GW (G₀W₀@PBE) gives cubic Ti4Ni4Si3Ge (P-43m) a calculated electronic band gap of 1.1 eV.
DFT (r2SCAN) predicts that a nanosheet of BiScInSbTe6 (remark: doubtful) has an electron affinity (EA) of 4.9 eV.
PBEsol+D3(BJ) gives the (11-20) surface of CuGaOS (P3m1) (3.5 Å film) an electron affinity (EA) of 3.7 eV.
DFT (PBEsol) gives V_Si× in tetragonal YNi2Si2 (I4/mmm) (25-atom supercell) a mean density of states in a window of roughly ±0.4 eV centred on EF of 0.640 states/eV per atom.
DFT (r2SCAN) gives As_In× (site 2 of 2) in trigonal In2AlAs3 (P3m1) (24-atom supercell) a mean outward relaxation of the nearest neighbours around the defect of 0.003 Å and a maximum atomic displacement in the host lattice of 0.066 Å.
rev-vdW-DF2 predicts that a nanosheet of orthorhombic CrSBr (chromium sulfide bromide) (Pmmn) (number of layers: 2) has an electron affinity (EA) of 5.6 eV.
PBE0 gives hexagonal Cs6CuAgO2 (P-6m2) a calculated electronic band gap of 3.0 eV.
DFT (PBE) predicts that rhombohedral SnSiGeC (R3m) (remark: doubtful: the cell and its end members may not have kept one structure) has a mixing energy relative to SnSiGe2 and SnSiC2 in the R3m structure of 121.9 meV/atom.